DFT results

Compound; Space group; System; Theory; Result
ordered W0.8Mo0.2; Fmmm, orthorhombic; (010) surface plane, 9.0 Å thin film; PBE; "nearest-neighbor distance averaged over all atoms 2.689 Å; slab thickness between the outermost nuclei 6.614 Å; closest atom–atom distance 2.681 Å"
InBAs2; R3m, rhombohedral; (11-20) surface plane, 5.7 Å thin film; PBEsol; "nearest-neighbor distance averaged over all atoms 2.140 Å; slab thickness between the outermost nuclei 4.544 Å; closest atom–atom distance 1.791 Å"
InN; -; (10-10) film, about 12 Å thick, with B for the outermost In; PBEsol; "nearest-neighbor distance averaged over all atoms 1.934 Å; thickness t measured between outermost atomic centres 9.130 Å; shortest interatomic distance between a substituted site and the remainder of the film 1.364 Å"
ordered Sc2Se0.5Te2.5; Cm, monoclinic; sheet, 2L; rev-vdW-DF2; "nearest-neighbor distance averaged over all atoms 2.799 Å; thickness t measured between outermost atomic centres 17.21 Å; avg. interlayer spacing 9.957 Å"
Li2GeO3; Cmc2_1, orthorhombic; (100) surface plane, 9.6 Å thin film; PBEsol; "nearest-neighbor distance averaged over all atoms 1.796 Å; slab thickness between the outermost nuclei 7.902 Å; closest atom–atom distance 1.716 Å"
NaTaO3; Cmcm; (100) surface, 14.4 Å film; PBE; "nearest-neighbor distance averaged over all atoms 1.980 Å; slab thickness between the outermost nuclei 13.51 Å; closest atom–atom distance 1.797 Å"
ordered Ga0.5Al0.5N; P3m1, trigonal; (11-20) surface plane, 4.8 Å thin film; PBE; "nearest-neighbor distance averaged over all atoms 1.854 Å; slab thickness between the outermost nuclei 3.274 Å; closest atom–atom distance 1.808 Å"
SiC2; P-3m1, trigonal; (11-20) surface plane, 8.7 Å thin film; PBEsol; "nearest-neighbor distance averaged over all atoms 1.606 Å; slab thickness between the outermost nuclei 7.508 Å; closest atom–atom distance 1.398 Å"
PtAuSn8; C222, orthorhombic; (010) surface plane, 5.9 Å thin film; PBE; "nearest-neighbor distance averaged over all atoms 2.802 Å; slab thickness between the outermost nuclei 2.788 Å; closest atom–atom distance 2.791 Å"
Co2NiSi6; P-3m1, trigonal; (10-10) surface plane, 6.5 Å thin film; PBEsol; "nearest-neighbor distance averaged over all atoms 2.263 Å; slab thickness between the outermost nuclei 5.351 Å; closest atom–atom distance 2.249 Å"
MnP-type PdGe; -; (100) surface plane, 8.6 Å thin film; PBEsol; "nearest-neighbor distance averaged over all atoms 2.483 Å; slab thickness between the outermost nuclei 7.697 Å; closest atom–atom distance 2.447 Å"
BaSiN2; Cmce, orthorhombic; (001) surface plane, 3.8 Å thin film; PBEsol; "nearest-neighbor distance averaged over all atoms 1.879 Å; slab thickness between the outermost nuclei 2.563 Å; closest atom–atom distance 1.650 Å"
Zn3SSeTe; P3m1; (11-20) surface, 8.2 Å film; PBE; "nearest-neighbor distance averaged over all atoms 2.404 Å; slab thickness between the outermost nuclei 7.120 Å; closest atom–atom distance 2.288 Å"
TiNiGe2; Pmn2_1, orthorhombic; (100) surface plane, 7.7 Å thin film; r²SCAN; "nearest-neighbor distance averaged over all atoms 2.456 Å; slab thickness between the outermost nuclei 6.128 Å; closest atom–atom distance 2.335 Å"
Li2PdO2; Immm, orthorhombic; (010) surface plane, 3.8 Å thin film; PBEsol; "nearest-neighbor distance averaged over all atoms 1.925 Å; slab thickness between the outermost nuclei 1.862 Å; closest atom–atom distance 1.900 Å"
NiAs-type NiSb; -; (10-10) surface plane, 10.3 Å thin film; PBE; "nearest-neighbor distance averaged over all atoms 2.556 Å; slab thickness between the outermost nuclei 8.883 Å; closest atom–atom distance 2.507 Å"